Relaxed structures from a DFT study of interstitial Ar in In3AlAs4 (P-43m)

They can include metastable forms and reference structures, such as a clean host or a free molecule. Learned potentials proposed many of the starting structures, and made any amorphous part.

A periodic cell (Al12ArAs48In36, charge +1, atomic moments summing to 0.5 μB), relaxed in r2SCAN+rVV10:
97
Lattice="5.9727 11.9455 5.9727 5.9727 5.9727 -11.9455 -5.9727 11.9455 -5.9727" pbc="T T T"
In 2.985 17.863 -14.919
As 4.505 13.404 -13.407
As 1.398 16.486 -13.367
As 4.533 19.021 -13.051
Al 0.006 11.96 -11.956
Al 5.916 11.984 -11.969
Al -0.02 17.936 -11.959
In 2.99 8.979 -11.947
In 2.975 14.941 -11.948
In 2.994 20.894 -11.892
Al 5.924 23.874 -11.945
Al 6.06 17.708 -11.735
As 7.264 13.514 -10.563
As 4.546 10.535 -10.518
As 1.424 13.385 -10.527
As -1.436 16.506 -10.529
As 1.408 19.346 -10.515
As 4.549 22.453 -10.491
As 4.506 16.404 -10.406
In 2.992 5.993 -8.973
In 5.999 8.984 -8.977
In -2.985 11.971 -8.969
In 2.971 11.954 -8.972
In 8.846 12.162 -9.02
In 0.002 14.953 -8.984
In 2.998 17.956 -8.961
In 2.988 23.909 -8.953
In 8.925 23.916 -8.984
In 5.96 26.877 -8.971
In 8.993 17.912 -8.922
In 5.997 20.894 -8.949
In 5.91 14.924 -8.832
As 4.553 7.428 -7.428
As 1.398 10.548 -7.41
As 7.446 10.55 -7.42
As -1.425 13.411 -7.411
As 1.462 16.491 -7.434
As 7.413 16.495 -7.378
As 4.554 19.362 -7.395
As 10.531 19.364 -7.384
As 1.433 22.477 -7.408
As 7.406 22.477 -7.406
As 4.544 25.332 -7.402
As 4.497 13.337 -7.343
In -3.107 15.002 -6.19
Al 0.136 18.074 -6.129
In 2.983 3 -5.981
In 2.971 8.975 -6.021
Al -0.046 11.941 -5.968
Al 6 11.95 -5.984
Al -5.954 11.964 -5.965
In 8.982 14.943 -5.961
Al 5.993 17.94 -5.971
In 3.019 20.948 -5.979
In 2.997 14.977 -5.947
As -1.844 17.135 -5.183
As 1.419 7.431 -4.586
As 4.556 10.521 -4.613
As -4.503 13.4 -4.571
As 1.436 13.358 -4.56
As 7.414 13.38 -4.551
As 1.467 19.395 -4.553
As -1.436 10.499 -4.547
As 4.584 16.494 -4.543
As 10.531 16.511 -4.548
As 7.402 19.375 -4.542
As 4.556 22.499 -4.547
Ar -2.063 15.118 -3.178
In 2.976 6.012 -3.034
In 0.011 8.961 -2.989
In 5.988 9.032 -3.045
In 3.048 11.907 -3.018
In 5.997 14.929 -2.98
In 2.998 17.91 -3.033
In 0.014 20.929 -2.993
In 5.955 20.918 -2.992
In 0.47 14.296 -2.364
As 1.297 4.622 -1.561
As 4.552 7.481 -1.524
As -1.423 19.36 -1.453
As 1.459 10.511 -1.44
As 4.544 13.379 -1.437
As 1.422 16.504 -1.435
As 7.41 16.509 -1.439
As 4.519 19.349 -1.447
As 1.434 22.488 -1.436
In 3.008 8.965 -0.013
Al 5.974 11.946 -0.006
In 3.015 14.947 0.022
Al 5.97 17.936 -0.031
In 2.967 20.906 -0.02
As 4.549 10.523 1.428
As 7.395 13.383 1.412
As 4.525 16.534 1.402
As 1.394 19.35 1.391
As 1.471 13.357 1.46
In 5.907 14.923 2.919

A periodic cell (Al12ArAs48In36, charge +2), relaxed in r2SCAN+rVV10:
97
Lattice="5.9727 11.9455 5.9727 5.9727 5.9727 -11.9455 -5.9727 11.9455 -5.9727" pbc="T T T"
In 0.085 14.927 -14.952
In 3.01 23.889 -14.903
As 4.563 19.349 -13.352
As 1.474 16.491 -13.331
Al -0.019 12.082 -11.96
In 2.996 20.907 -11.952
Al 5.986 6.039 -11.904
Al 5.959 11.895 -11.938
In 3.03 14.946 -11.903
Al 0.229 17.894 -11.711
As 4.474 10.442 -10.572
As 4.508 22.536 -10.571
As 1.45 13.407 -10.491
As -1.39 16.494 -10.464
As 4.624 16.494 -10.465
As 7.412 19.392 -10.497
As 1.625 19.376 -10.314
Ar 2.604 7.86 -9.361
In 5.996 21.049 -9.055
In 5.993 8.957 -8.975
In 2.959 11.889 -8.981
In 5.98 14.8 -8.992
In -3.066 12.108 -8.877
In 0.038 14.947 -8.91
In 2.995 23.922 -8.943
In 3.128 17.839 -8.809
In 3.623 5.478 -8.319
As 7.347 22.725 -7.564
As 1.37 10.434 -7.473
As 7.446 16.358 -7.484
As 7.398 10.511 -7.4
As 4.519 13.307 -7.417
As 10.478 19.357 -7.39
As 1.369 22.535 -7.429
As 4.519 25.418 -7.421
As -1.396 13.407 -7.347
As 1.474 16.493 -7.312
As 4.721 19.611 -7.216
As 4.833 7.436 -7.11
In 8.839 21.061 -6.287
Al 0.037 6.039 -5.954
In -2.971 9.021 -6.021
In 2.968 8.955 -5.951
Al 0.002 11.888 -5.985
Al 5.959 11.916 -5.976
In 2.946 14.799 -5.954
Al 5.936 17.503 -6.002
In 2.965 2.985 -5.882
In 8.961 14.88 -5.94
In -2.963 14.964 -5.941
Al 0.019 17.949 -5.931
In 2.885 21.05 -5.941
As 6.507 19.732 -5.442
As 10.538 16.492 -4.554
As 4.381 22.721 -4.592
As 1.452 7.409 -4.497
As -1.422 10.504 -4.533
As 4.537 10.509 -4.539
As 1.397 13.291 -4.519
As 7.39 13.344 -4.547
As -4.502 13.381 -4.516
As 4.455 16.358 -4.491
As -1.399 16.507 -4.519
As 1.444 19.392 -4.523
In -2.907 6.136 -3.065
In 5.661 21.046 -3.111
In -0.051 3.047 -2.967
In 0.029 8.992 -2.958
In 5.96 8.961 -2.969
In -2.953 11.94 -2.959
In 3.008 11.943 -2.955
In 0.006 14.912 -2.99
In 6 14.882 -2.975
In 2.97 17.928 -2.982
In -0.001 20.953 -2.982
In 3.01 5.971 -2.945
As 4.551 19.356 -1.461
As 1.435 4.533 -1.417
As -1.38 7.436 -1.393
As 4.559 7.406 -1.398
As 1.448 10.535 -1.392
As 4.533 13.406 -1.4
As 1.418 16.492 -1.441
As 7.389 16.493 -1.402
As -1.407 19.378 -1.433
As 1.398 22.525 -1.416
In 2.977 8.944 0.016
Al 0.032 11.975 0.025
Al 5.937 11.972 0.019
In 2.984 14.98 0.006
Al 0.012 17.942 -0.03
As 1.456 19.398 1.349
As 1.449 7.323 1.407
As 4.526 10.524 1.427
As 4.553 16.551 1.402
As 7.32 13.426 1.46
In 2.98 11.959 2.977

A periodic cell (Al6ArAs24In18, charge +2), relaxed in r2SCAN+rVV10 with forces of up to 0.19 eV/Å left:
49
Lattice="-5.9727 -5.9727 5.9727 -5.9727 5.9727 5.9727 -5.9727 0 -11.9455" pbc="T T T"
As -7.392 -1.401 -10.493
In -8.974 -0.042 -8.933
As -7.409 1.44 -7.461
As -10.535 4.559 -7.37
In -9.087 2.832 -6.055
Al -11.943 -5.949 -5.956
In -8.97 -2.934 -6.008
Al -5.967 0.107 -6.006
As -10.572 -4.404 -4.582
As -7.528 -1.22 -4.609
As -10.646 1.416 -4.55
In -5.944 -2.456 -3.041
In -2.995 0.096 -2.958
In -11.98 2.984 -2.966
In -11.973 -2.89 -2.943
In -9.084 0.111 -2.944
As -7.241 1.471 -1.597
As -10.555 4.62 -1.467
As -13.396 1.423 -1.365
As -10.587 -1.352 -1.328
As -4.503 -1.272 -1.3
In -8.261 3.666 -0.602
In -8.785 -2.904 -0.202
Ar -10.172 1.71 -0.063
Al -5.994 0.142 0.078
Al -12.309 -0.163 0.207
As -10.311 -4.522 1.235
As -7.487 -1.3 1.425
As -13.605 -1.705 1.497
As -4.521 1.436 1.513
As -7.308 4.642 1.556
As -11.516 1.06 2.419
In -11.733 -3.01 2.813
In -15.101 0.001 2.82
In -6.013 -2.892 2.956
In -5.943 2.967 3.032
In -9.102 -0.036 3.164
As -13.164 1.107 4.33
As -7.347 -4.517 4.526
As -7.44 1.434 4.529
As -4.59 -1.398 4.555
As -10.474 -1.625 4.676
Al -6.06 -0.025 5.983
In -8.908 3.019 5.977
In -8.865 -3.098 6.078
Al -11.772 -0.048 6.077
As -7.465 -1.395 7.447
As -10.484 1.533 7.42
In -9.008 0.04 9.003

A periodic cell (Al6ArAs24In18, charge +2), relaxed in r2SCAN+rVV10 with forces of up to 0.11 eV/Å left:
49
Lattice="-5.9727 -5.9727 5.9727 -5.9727 5.9727 5.9727 -5.9727 0 -11.9455" pbc="T T T"
As -7.41 -1.328 -10.468
As -7.602 1.281 -7.256
In -9.095 -2.844 -6.259
Al -5.526 0.027 -5.999
In -9.073 3.054 -5.957
Al -11.926 -5.936 -5.946
As -7.756 -0.514 -5.448
As -10.436 -4.486 -4.565
As -10.785 1.6 -4.608
As -13.416 -1.521 -4.454
Ar -7.849 -2.534 -3.383
In -9.142 0.311 -3.126
In -11.877 -3.034 -2.95
In -14.919 0.005 -2.962
In -2.914 -0.03 -2.982
In -5.982 2.956 -2.973
In -12.06 3.085 -2.905
As -10.485 -1.376 -1.491
As -7.421 1.365 -1.479
As -10.357 4.507 -1.522
As -4.501 -1.409 -1.409
As -13.391 1.451 -1.381
In -8.908 -2.925 -0.029
Al -11.953 -0.031 -0.003
Al -5.99 -0.023 -0.009
In -8.886 2.961 0.003
As -13.335 -1.485 1.391
As -7.36 -1.454 1.409
As -10.483 1.395 1.384
As -4.612 1.48 1.364
As -10.371 -4.458 1.483
As -7.377 4.425 1.538
In -6.037 -3.105 2.918
In -8.928 -0.071 2.947
In -14.81 0.002 2.909
In -3.132 0.021 2.909
In -5.976 2.891 3.086
In -11.415 2.395 3.567
As -4.778 -1.375 4.39
As -10.518 -1.443 4.516
As -7.415 -4.558 4.582
As -7.479 1.381 4.584
As -13.372 1.198 4.777
In -8.975 -2.981 5.945
Al -6.091 -0.051 6.013
In -8.889 3.038 6.038
Al -11.883 -0.174 6.128
As -10.459 1.41 7.384
As -10.564 -1.392 10.496

A periodic cell (Al6ArAs24In18, charge +2), relaxed in HSE06:
49
Lattice="-5.9727 -5.9727 5.9727 -5.9727 5.9727 5.9727 -5.9727 0 -11.9455" pbc="T T T"
In -8.346 -0.519 -8.388
As -10.52 -1.461 -7.373
As -7.198 1.473 -7.197
In -9.009 2.97 -5.983
Al -11.903 5.952 -5.952
In -8.977 -3.034 -5.914
Al -11.889 -0.002 -5.904
Al -5.854 -0.004 -5.813
As -13.326 4.461 -4.574
As -10.519 -4.569 -4.507
As -7.357 -1.464 -4.513
As -10.387 1.363 -4.463
As -4.552 1.472 -4.395
In -11.938 -2.965 -3.033
In -14.913 -0.044 -2.954
In -11.887 2.903 -3.01
In -8.846 -0.101 -2.876
In -3.025 0.091 -2.848
As -4.48 -1.595 -1.492
As -10.581 4.586 -1.466
As -10.524 -1.443 -1.404
As -13.386 1.447 -1.439
As -7.25 1.655 -1.279
In -9.038 -3.069 0.006
Al -5.984 -0.446 -0.004
Al -11.959 0.021 -0.028
In -9.05 3.11 -0.012
As -5.464 1.808 0.502
As -10.48 1.43 1.35
As -13.457 -1.372 1.353
As -7.584 4.753 1.386
As -7.484 -1.588 1.492
Ar -3.389 1.892 2.51
In -11.984 -2.817 2.905
In -8.881 0.101 2.906
In -11.93 2.88 2.935
In -6.282 3.121 2.868
In -5.944 -3.061 3.01
In -14.934 0.001 3.009
As -10.59 -1.185 4.386
As -7.326 1.415 4.54
As -13.411 1.458 4.528
As -4.61 4.477 4.47
As -7.393 -4.529 4.634
In -9.066 -2.81 5.653
Al -11.986 0.084 5.976
In -8.948 2.876 6
As -7.464 -1.458 7.339
As -10.499 1.381 7.445

A periodic cell (Al6ArAs24In18, charge +1, net moment 1 μB), relaxed in HSE06:
49
Lattice="-5.9727 -5.9727 5.9727 -5.9727 5.9727 5.9727 -5.9727 0 -11.9455" pbc="T T T"
As -7.396 -1.382 -10.488
As -7.377 1.508 -7.516
As -10.492 4.524 -7.407
In -9.063 -2.962 -6.184
Al -5.854 0.134 -6.121
In -8.936 2.974 -6.003
As -7.852 -0.803 -5.191
As -10.449 -4.552 -4.567
As -10.629 1.537 -4.606
As -4.527 1.412 -4.505
Ar -7.984 -2.817 -3.188
In -11.898 -2.941 -3.077
In -2.97 -0.07 -2.999
In -14.885 -0.033 -2.966
In -9.083 0.19 -3.039
In -11.995 3.023 -2.971
In -5.968 2.953 -2.946
As -10.482 -1.42 -1.457
As -4.536 -1.458 -1.395
As -13.347 1.419 -1.417
As -7.424 1.402 -1.426
As -10.487 4.508 -1.434
In -8.971 -3.021 0.031
Al -11.948 -0.054 0.009
Al -17.879 -0.017 0.002
Al -6.002 -0.033 0.016
In -8.939 2.978 0.032
As -13.34 -1.494 1.429
As -7.381 -1.504 1.411
As -10.482 1.361 1.432
As -4.558 1.421 1.402
As -7.382 4.379 1.57
In -6.004 -3.085 2.953
In -14.888 -0.091 2.973
In -8.904 -0.098 2.967
In -3.01 0.028 2.967
In -5.934 2.87 3.089
In -11.449 2.302 3.636
As -4.659 -1.403 4.417
As -7.406 -4.611 4.543
As -10.481 -1.484 4.555
As -7.459 1.388 4.569
As -13.396 1.083 4.863
In -8.93 -3.038 5.963
Al -6.011 -0.012 5.958
In -8.906 3.003 6.044
Al -11.86 -0.235 6.183
As -7.409 -1.44 7.37
As -10.463 1.382 7.427

A periodic cell (Al6ArAs24In18), relaxed in HSE06:
49
Lattice="-5.9727 -5.9727 5.9727 -5.9727 5.9727 5.9727 -5.9727 0 -11.9455" pbc="T T T"
As -7.418 1.446 -7.436
In -8.981 -2.967 -6.044
Al -5.921 0.072 -6.039
In -8.962 2.984 -5.985
As -10.61 -4.637 -4.64
As -7.316 -1.328 -4.636
As -10.527 1.453 -4.555
As -4.532 1.448 -4.537
In -12.005 -2.962 -3.011
Ar -8.952 -2.997 -2.995
In -14.925 -0.01 -2.967
In -2.992 -0.009 -3.009
In -8.952 0.073 -2.992
In -11.954 2.992 -2.993
As -4.521 -1.408 -1.405
As -13.383 1.444 -1.437
As -7.387 1.452 -1.419
As -10.513 4.523 -1.431
As -10.592 -1.33 -1.345
Al -5.962 0.016 0.007
In -8.957 2.983 0.008
In -8.937 -2.965 0.066
Al -11.993 0.065 0.062
As -13.375 -1.452 1.429
As -4.526 1.433 1.425
As -7.376 -1.404 1.454
As -10.497 1.442 1.46
As -7.401 4.503 1.459
In -11.934 -2.98 2.993
In -5.972 -2.995 2.986
In -14.93 -0.071 2.985
In -8.956 -0.006 3.004
In -2.985 -0.006 2.969
In -5.971 2.947 2.987
In -11.881 3.01 3.007
As -7.416 -4.56 4.507
As -4.568 -1.403 4.519
As -7.416 1.433 4.548
As -4.546 4.508 4.515
As -10.487 -1.456 4.551
As -13.282 1.338 4.64
Al -6.034 5.899 5.907
In -8.938 -3.013 5.959
Al -11.89 -0.073 6.042
Al -5.982 0.016 5.969
In -8.981 2.959 5.983
As -7.423 -1.41 7.376
As -10.503 1.413 7.438
As -7.433 4.511 7.396

A periodic cell (Al6ArAs24In18, charge +4), relaxed in HSE06 with forces of up to 0.10 eV/Å left:
49
Lattice="-5.9727 -5.9727 5.9727 -5.9727 5.9727 5.9727 -5.9727 0 -11.9455" pbc="T T T"
As -7.554 1.583 -7.428
As -10.31 -1.361 -7.251
In -9.263 -3.551 -6.271
Al -5.786 0.028 -6.262
As -8.256 -0.277 -5.98
Al -11.98 -0.05 -5.864
In -9.061 3.146 -5.898
As -4.583 1.333 -4.561
As -13.374 -1.556 -4.52
As -10.636 1.538 -4.534
As -13.395 4.503 -4.52
As -10.56 -4.755 -4.415
Ar -7.899 -2.311 -3.673
In -11.766 -2.926 -3.039
In -14.871 -0.101 -2.986
In -2.954 -0.046 -3.024
In -5.921 2.914 -2.964
In -12.005 3.061 -2.912
In -9.334 0.374 -2.671
As -4.451 -1.439 -1.375
As -13.258 1.305 -1.441
As -7.338 1.36 -1.407
As -10.379 4.425 -1.445
As -10.479 -1.507 -1.292
Al -5.978 -0.117 0.037
In -8.878 -3.071 0.123
Al -11.944 -0.097 0.111
In -8.856 2.929 0.084
As -10.422 1.327 1.434
As -4.641 1.444 1.401
As -13.332 -1.511 1.499
As -7.32 -1.514 1.528
As -7.356 4.436 1.541
In -3 0.063 2.796
In -5.913 -3.146 2.984
In -14.797 -0.091 3.048
In -8.898 -0.111 3.039
In -5.972 2.904 3.109
In -11.457 2.49 3.468
As -7.407 -4.579 4.57
As -10.497 -1.497 4.562
As -7.388 1.333 4.606
As -13.343 1.27 4.726
In -8.976 -3.055 5.966
In -8.912 2.911 6.022
Al -6.041 5.905 5.984
Al -11.898 -0.162 6.096
As -10.43 1.332 7.427
As -10.556 -1.392 10.509

A periodic cell (Al6ArAs24In18, charge +3, net moment 1 μB), relaxed in HSE06 with forces of up to 0.14 eV/Å left:
49
Lattice="-5.9727 -5.9727 5.9727 -5.9727 5.9727 5.9727 -5.9727 0 -11.9455" pbc="T T T"
As -7.569 1.419 -7.386
In -9.326 -3.314 -6.292
Al -5.502 0.053 -6.055
In -9.078 3.05 -5.948
As -7.795 -0.291 -5.661
As -10.705 1.518 -4.569
As -10.533 -4.694 -4.452
As -13.422 -1.561 -4.451
Ar -7.908 -2.458 -3.597
In -11.842 -3.006 -2.981
In -2.899 -0.069 -2.976
In -5.924 2.938 -2.988
In -14.915 -0.058 -2.937
In -12.033 3.068 -2.918
In -9.287 0.339 -2.81
As -7.339 1.349 -1.468
As -10.34 4.441 -1.486
As -10.497 -1.475 -1.373
As -4.465 -1.448 -1.391
As -13.331 1.391 -1.386
In -8.829 -2.987 0.014
Al -5.969 -0.082 0.012
Al -0.066 -0.061 0.046
In -8.839 2.919 0.031
Al -11.959 -0.078 0.062
As -13.339 -1.541 1.419
As -10.423 1.328 1.392
As -4.619 1.425 1.396
As -10.342 -4.497 1.481
As -7.336 -1.475 1.46
As -1.498 -1.428 1.49
As -7.355 4.415 1.525
In -3.126 -0.017 2.927
In -6 -3.098 2.979
In -14.775 -0.085 2.975
In -8.906 -0.115 3.011
In -5.972 2.877 3.088
In -11.424 2.454 3.461
As -4.662 -1.43 4.523
As -7.406 -4.59 4.587
As -10.497 -1.493 4.557
As -7.433 1.346 4.604
As -4.608 4.558 4.553
As -13.325 1.235 4.71
In -8.975 -3.055 5.977
Al -11.882 -0.165 6.108
Al -6.08 -0.095 6.06
In -8.927 2.927 6.053
As -10.479 1.36 7.451

A periodic cell (Al6ArAs24In18, charge +2), relaxed in DD-RSH-CAM:
49
Lattice="-5.9727 -5.9727 5.9727 -5.9727 5.9727 5.9727 -5.9727 0 -11.9455" pbc="T T T"
In -8.345 -0.516 -8.388
As -10.527 -1.451 -7.377
As -7.193 1.476 -7.194
In -9.013 2.968 -5.986
Al -11.899 5.95 -5.953
In -8.982 -3.03 -5.916
Al -11.888 -0.003 -5.899
Al -5.854 -0.001 -5.812
As -13.329 4.467 -4.582
As -10.521 -4.572 -4.509
As -7.356 -1.46 -4.519
As -10.384 1.356 -4.462
As -4.556 1.471 -4.392
In -11.939 -2.964 -3.036
In -14.911 -0.046 -2.951
In -11.89 2.903 -3.017
In -8.839 -0.1 -2.868
In -3.022 0.094 -2.843
As -4.48 -1.597 -1.492
As -10.591 4.589 -1.467
As -10.528 -1.439 -1.403
As -13.385 1.45 -1.437
As -7.243 1.648 -1.272
In -9.042 -3.07 0.005
Al -5.981 -0.453 -0.001
Al -11.961 0.023 -0.031
In -9.051 3.111 -0.017
As -5.46 1.8 0.505
As -13.459 -1.368 1.345
As -10.48 1.426 1.343
As -7.584 4.757 1.383
As -7.484 -1.589 1.491
Ar -3.387 1.892 2.513
In -11.989 -2.815 2.904
In -8.877 0.105 2.907
In -11.931 2.878 2.931
In -6.279 3.118 2.864
In -5.944 -3.062 3.011
In -14.934 0 3.01
As -10.592 -1.179 4.386
As -7.315 1.412 4.545
As -13.407 1.456 4.532
As -4.614 4.477 4.469
As -7.388 -4.529 4.645
In -9.071 -2.812 5.657
Al -11.985 0.084 5.978
In -8.947 2.872 5.999
As -7.465 -1.457 7.335
As -10.499 1.375 7.445

A periodic cell (Al6ArAs24In18, charge +1, net moment 1 μB), relaxed in DD-RSH-CAM:
49
Lattice="-5.9727 -5.9727 5.9727 -5.9727 5.9727 5.9727 -5.9727 0 -11.9455" pbc="T T T"
As -7.393 -1.375 -10.49
As -7.372 1.505 -7.512
As -10.493 4.528 -7.404
In -9.06 -2.962 -6.181
Al -5.85 0.133 -6.12
In -8.935 2.973 -6.003
As -7.845 -0.803 -5.191
As -10.448 -4.555 -4.568
As -10.633 1.535 -4.609
As -4.529 1.412 -4.505
Ar -7.985 -2.82 -3.186
In -11.895 -2.94 -3.078
In -2.97 -0.07 -3.001
In -14.883 -0.031 -2.965
In -9.08 0.187 -3.04
In -11.997 3.023 -2.97
In -5.968 2.954 -2.944
As -10.482 -1.418 -1.455
As -4.545 -1.452 -1.4
As -13.343 1.416 -1.412
As -7.422 1.398 -1.423
As -10.488 4.509 -1.433
In -8.971 -3.021 0.029
Al -11.947 -0.056 0.008
Al -17.876 -0.016 0.003
Al -6.002 -0.032 0.016
In -8.938 2.978 0.031
As -13.336 -1.493 1.426
As -7.377 -1.503 1.407
As -10.491 1.365 1.425
As -4.561 1.419 1.398
As -7.378 4.377 1.571
In -6.004 -3.088 2.952
In -14.886 -0.091 2.973
In -8.906 -0.096 2.961
In -3.011 0.029 2.969
In -5.932 2.867 3.094
In -11.453 2.3 3.638
As -4.663 -1.402 4.419
As -7.404 -4.616 4.546
As -10.483 -1.477 4.556
As -7.462 1.384 4.573
As -13.399 1.077 4.869
In -8.93 -3.036 5.961
Al -6.011 -0.012 5.958
In -8.909 3.01 6.041
Al -11.861 -0.237 6.186
As -7.407 -1.437 7.367
As -10.463 1.38 7.42

A periodic cell (Al6ArAs24In18), relaxed in DD-RSH-CAM:
49
Lattice="-5.9727 -5.9727 5.9727 -5.9727 5.9727 5.9727 -5.9727 0 -11.9455" pbc="T T T"
As -7.412 1.449 -7.435
In -8.986 -2.968 -6.034
Al -5.918 0.073 -6.041
In -8.962 2.984 -5.981
As -10.614 -4.639 -4.641
As -7.314 -1.332 -4.64
As -10.525 1.447 -4.553
As -4.531 1.45 -4.543
In -11.995 -2.958 -3.013
Ar -8.952 -2.994 -2.997
In -5.92 -2.96 -2.963
In -14.921 -0.007 -2.965
In -2.996 -0.008 -3.01
In -8.946 0.063 -2.995
In -11.953 2.99 -2.992
As -4.523 -1.407 -1.402
As -13.381 1.445 -1.431
As -7.389 1.449 -1.417
As -10.512 4.526 -1.434
As -10.591 -1.328 -1.349
Al -5.964 0.015 0.006
In -8.961 2.982 0.008
In -8.936 -2.961 0.052
Al -11.993 0.064 0.064
As -13.374 -1.45 1.431
As -4.529 1.427 1.425
As -7.375 -1.405 1.451
As -10.504 1.443 1.462
As -7.402 4.503 1.457
In -11.933 -2.982 2.995
In -5.972 -2.995 2.986
In -14.931 -0.055 2.983
In -8.954 -0.003 2.999
In -2.985 -0.002 2.975
In -5.971 2.948 2.986
As -7.416 -4.564 4.508
As -4.57 -1.401 4.522
As -7.413 1.428 4.549
As -4.545 4.509 4.516
As -10.486 -1.454 4.55
As -13.282 1.336 4.642
Al -6.037 5.895 5.906
In -8.94 -3.015 5.962
Al -11.888 -0.077 6.044
Al -5.98 0.016 5.971
In -8.98 2.957 5.981
As -7.422 -1.408 7.374
As -10.503 1.409 7.437
As -7.433 4.512 7.397

A periodic cell (Al6ArAs24In18, charge +4), relaxed in DD-RSH-CAM:
49
Lattice="-5.9727 -5.9727 5.9727 -5.9727 5.9727 5.9727 -5.9727 0 -11.9455" pbc="T T T"
As -7.55 1.579 -7.422
As -10.312 -1.355 -7.247
In -9.259 -3.548 -6.266
Al -5.79 0.018 -6.256
As -8.259 -0.279 -5.974
Al -11.983 -0.054 -5.864
In -9.063 3.148 -5.898
As -4.59 1.328 -4.565
As -13.372 -1.559 -4.522
As -10.642 1.536 -4.541
As -10.563 -4.76 -4.413
Ar -7.9 -2.315 -3.673
In -11.766 -2.929 -3.034
In -14.866 -0.099 -2.986
In -2.953 -0.042 -3.027
In -5.919 2.913 -2.964
In -12.007 3.063 -2.912
In -9.329 0.367 -2.682
As -4.455 -1.431 -1.378
As -13.25 1.304 -1.436
As -7.332 1.352 -1.41
As -10.379 4.424 -1.44
As -10.476 -1.507 -1.29
Al -5.98 -0.119 0.037
In -8.878 -3.071 0.129
Al -11.942 -0.101 0.11
In -8.85 2.927 0.081
As -10.428 1.329 1.425
As -4.649 1.444 1.396
As -13.328 -1.511 1.496
As -7.314 -1.513 1.53
As -7.351 4.438 1.541
In -3.004 0.066 2.796
In -5.903 -3.141 2.991
In -14.795 -0.091 3.049
In -8.901 -0.109 3.034
In -5.971 2.903 3.113
In -11.462 2.495 3.462
As -7.403 -4.578 4.571
As -10.501 -1.49 4.564
As -7.388 1.329 4.609
As -13.343 1.27 4.729
In -8.978 -3.055 5.964
In -8.915 2.914 6.019
Al -6.042 5.908 5.984
Al -11.899 -0.16 6.097
As -10.432 1.331 7.425
As -7.422 4.508 7.421
As -10.558 -1.383 10.51

A periodic cell (Al6ArAs24In18, charge +3, net moment 1 μB), relaxed in DD-RSH-CAM with forces of up to 0.24 eV/Å left:
49
Lattice="-5.9727 -5.9727 5.9727 -5.9727 5.9727 5.9727 -5.9727 0 -11.9455" pbc="T T T"
Al -6.001 -0.026 -11.899
As -7.425 -1.396 -10.441
As -7.598 1.32 -7.29
In -9.222 -3.103 -6.254
Al -5.516 0.028 -6.061
In -9.084 3.063 -5.944
As -7.815 -0.405 -5.591
As -10.747 1.542 -4.601
As -10.48 -4.621 -4.504
As -13.414 -1.562 -4.418
Ar -7.85 -2.512 -3.497
In -11.833 -3.035 -2.95
In -2.914 -0.08 -2.994
In -9.221 0.289 -2.975
In -5.932 2.931 -2.969
In -14.93 -0.037 -2.928
In -12.037 3.047 -2.892
As -7.361 1.322 -1.482
As -10.338 4.457 -1.511
As -10.472 -1.439 -1.408
As -4.482 -1.446 -1.399
As -13.348 1.4 -1.357
In -8.846 -2.975 0.009
Al -11.938 -0.071 0.047
Al -5.974 -0.084 0.005
In -8.852 2.92 0.008
As -13.315 -1.543 1.402
As -10.432 1.338 1.384
As -4.63 1.439 1.375
As -10.372 -4.507 1.468
As -7.319 -1.49 1.462
As -7.35 4.395 1.525
In -14.774 -0.063 2.937
In -3.144 -0.016 2.9
In -6.012 -3.154 2.983
In -8.906 -0.116 2.981
In -5.982 2.857 3.104
In -11.406 2.392 3.519
As -4.729 -1.388 4.483
As -4.617 4.563 4.548
As -7.43 -4.61 4.601
As -10.5 -1.478 4.55
As -7.467 1.343 4.616
As -13.345 1.199 4.742
In -8.971 -3.026 5.981
Al -11.883 -0.18 6.121
Al -6.112 -0.083 6.065
In -8.913 2.982 6.061
As -10.467 1.366 7.425

A periodic cell (Al6ArAs24In18, charge +2), relaxed in HSE06 with forces of up to 0.11 eV/Å left:
49
Lattice="-5.9727 -5.9727 5.9727 -5.9727 5.9727 5.9727 -5.9727 0 -11.9455" pbc="T T T"
As -7.411 -1.331 -10.47
As -7.617 1.275 -7.252
In -9.094 -2.856 -6.264
Al -5.539 0.028 -5.998
In -9.073 3.054 -5.954
Al -11.929 -5.935 -5.95
As -7.771 -0.513 -5.453
As -10.436 -4.487 -4.565
As -10.778 1.598 -4.603
As -13.417 -1.521 -4.454
Ar -7.857 -2.531 -3.385
In -9.139 0.316 -3.116
In -11.871 -3.027 -2.956
In -14.921 0.002 -2.96
In -2.918 -0.031 -2.981
In -5.979 2.963 -2.976
In -12.057 3.088 -2.91
As -10.481 -1.378 -1.49
As -7.417 1.377 -1.479
As -10.36 4.507 -1.517
As -4.495 -1.415 -1.404
As -13.387 1.451 -1.392
In -8.908 -2.93 -0.028
Al -11.953 -0.03 -0.003
Al -5.992 -0.023 -0.008
In -8.886 2.964 0.006
As -13.339 -1.481 1.393
As -7.363 -1.458 1.41
As -10.472 1.387 1.389
As -4.611 1.478 1.367
As -10.375 -4.461 1.483
As -7.378 4.431 1.535
In -6.035 -3.102 2.918
In -14.816 -0.001 2.913
In -3.134 0.016 2.909
In -8.921 -0.073 2.954
In -5.976 2.896 3.08
In -11.411 2.398 3.56
As -4.772 -1.38 4.394
As -10.514 -1.445 4.517
As -7.417 -4.555 4.577
As -7.473 1.384 4.581
As -13.37 1.206 4.766
In -8.975 -2.984 5.948
Al -6.089 -0.05 6.013
In -8.886 3.033 6.04
Al -11.884 -0.167 6.122
As -10.459 1.411 7.386
As -10.563 -1.396 10.497
